Calculated properties

r²SCAN gives a neutral Sn vacancy in La4SnSbSe2 (P2/m) (32-atom cell) a N(E) within ~0.4 eV of EF of 0.459 states/eV per atom.